DFT results

At the r²SCAN level, the polar Pca2₁ phase of Hf0.75Zr0.25O2 with 3.12 cat.% Si (stress-free, one Hf23Zr8SiO64 SQS, homogeneous ferroelectric reversal along the tetragonal-mediated path) (remark: the same calculation in r2SCAN+rVV10 missed its lab check; the tetragonal structure is distorted; real films switch at far lower fields) shows an intrinsic coercive field from max. dE/dP along the path, forward switching of 9.1 MV/cm and an intrinsic coercive field from the maximum slope of the switching path, backward of 8.4 MV/cm. At the LDA level, wurtzite AlN with Zn on 16.7% of the cation sites and Ti on 16.7% of the cation sites ((0001) film at -1% biaxial strain, one quasi-random Al32Zn8Ti8N48 cell, uniform polarization reversal through the layered hexagonal structure) (remark: the same calculation in r2SCAN+rVV10 missed its lab check; real films switch at far lower fields) shows an intrinsic coercive field from max. dE/dP along the path, forward switching of 31.2 MV/cm and an intrinsic coercive field from the maximum slope of the switching path, backward of 30.3 MV/cm. According to r2SCAN+rVV10, Ge,Ti-codoped polar orthorhombic ZrO2 (Pca2₁) with 6.25% Ge and 6.25% Ti on the cation sites (σ = 0, Zr28Ge2Ti2O64 SQS (one configuration), homogeneous P reversal through Pbcm, O anions traversing the metal planes) (remark: this method missed its lab check; the polar phase is strongly distorted; real films switch at far lower fields) has an intrinsic coercive field from max. dE/dP along the path, forward switching of 12.8 MV/cm and an intrinsic coercive field from the maximum slope of the switching path, backward of 13.0 MV/cm. At the LDA level, zinc- and zirconium-codoped wurtzite AlN, with 16.7% and 16.7% of cation sites occupied, respectively (ε = -1% (biaxial), (0001) film, Al32Zn8Zr8N48 SQS supercell, collective wurtzite-to-wurtzite inversion via the layered-hexagonal geometry) (remark: the same calculation in r2SCAN+rVV10 missed its lab check; real films switch at far lower fields) shows an intrinsic coercive field from max. dE/dP along the path, forward switching of 29.9 MV/cm and an intrinsic coercive field from the maximum slope of the switching path, backward of 29.9 MV/cm. According to LDA, O-doped wurtzite AlN with O on 6.25% of anion sites and charge-compensating vacancies on 2.08% of cation sites ((0001) film at -2% biaxial strain, Al47N45O3 cell, uniform polarization reversal through the layered hexagonal structure) (remark: the same calculation in r2SCAN+rVV10 missed its lab check; real films switch at far lower fields) has an intrinsic coercive field from max. dE/dP along the path, forward switching of 45.8 MV/cm and an intrinsic coercive field from the maximum slope of the switching path, backward of 45.8 MV/cm. At the PBEsol level, cation-deficient wurtzite Zn0.67Mg0.33O with 4.17% of cation sites vacant to compensate Hf on 4.17% of cation sites (no applied stress, one quasirandom Zn28Mg16Hf2O48 supercell, single-domain homogeneous reversal by way of the h-BN-type structure) (remark: the same calculation in r2SCAN+rVV10 missed its lab check; real films switch at far lower fields) shows an intrinsic coercive field from max. dE/dP along the path, forward switching of 5.9 MV/cm and an intrinsic coercive field from the maximum slope of the switching path, backward of 6.4 MV/cm. According to LDA, wurtzite GaN alloyed with In at 8.33% of the cation sites (ε = +1% (biaxial), (0001) film, Ga44In4N48 SQS supercell, collective wurtzite-to-wurtzite inversion via the layered-hexagonal geometry) (remark: the same calculation in r2SCAN+rVV10 missed its lab check; real films switch at far lower fields) has an intrinsic coercive field from max. dE/dP along the path, forward switching of 42.0 MV/cm and an intrinsic coercive field from the maximum slope of the switching path, backward of 42.1 MV/cm. At the LDA level, polar orthorhombic (Pca21) HfO2 with N on 1.56% of the anion sites and F on 1.56% of the anion sites (uniform P → −P switching, O through the cation planes via Pbcm, unstressed Hf32O62NF cell) (remark: the same calculation in r2SCAN+rVV10 missed its lab check; real films switch at far lower fields) shows an intrinsic coercive field from max. dE/dP along the path, forward switching of 20.9 MV/cm and an intrinsic coercive field from the maximum slope of the switching path, backward of 21.5 MV/cm. At the r2SCAN+rVV10 level, polar orthorhombic (Pca21) Hf0.75Zr0.25O2 with Y on 12.5% of the cation sites and compensating vacancies on 3.12% of the O sites (stress-free boundary conditions, one quasirandom Hf21Zr7Y4O62 simulation cell, whole-cell polarization switching that swaps polar and spacer layers) (remark: this method missed its lab check; real films switch at far lower fields) shows an intrinsic coercive field from max. dE/dP along the path, forward switching of 7.9 MV/cm and an intrinsic coercive field from the maximum slope of the switching path, backward of 2.2 MV/cm. At the PBEsol level, polar orthorhombic (Pca21) HfO2 with Ti on 6.25% of the cation sites ((001) film at +2% biaxial strain, one quasi-random Hf30Ti2O64 cell, uniform polarization reversal with oxygen crossing the cation planes, through Pbcm) (remark: the same calculation in r2SCAN+rVV10 missed its lab check; real films switch at far lower fields) shows an intrinsic coercive field from max. dE/dP along the path, forward switching of 16.6 MV/cm and an intrinsic coercive field from the maximum slope of the switching path, backward of 16.5 MV/cm. According to r2SCAN+rVV10, polar orthorhombic (Pca21) ZrO2 with In on 6.25% of the cation sites and compensating vacancies on 1.56% of the O sites ((111) film at +2% biaxial strain, one quasi-random Zr30In2O63 cell, uniform polarization reversal with oxygen crossing the cation planes, through Pbcm) (remark: this method missed its lab check; real films switch at far lower fields) has an intrinsic coercive field from max. dE/dP along the path, forward switching of 15.4 MV/cm and an intrinsic coercive field from the maximum slope of the switching path, backward of 16.1 MV/cm. At the PBEsol level, Ba,Nb-codoped polar orthorhombic ZrO2 (Pca2₁) with 6.25% Ba and 12.5% Nb on the cation sites (stress-free, one Zr26Nb4Ba2O64 SQS, homogeneous ferroelectric reversal along the tetragonal-mediated path) (remark: the same calculation in r2SCAN+rVV10 missed its lab check; real films switch at far lower fields) shows an intrinsic coercive field from max. dE/dP along the path, forward switching of 9.1 MV/cm and an intrinsic coercive field from the maximum slope of the switching path, backward of 9.8 MV/cm.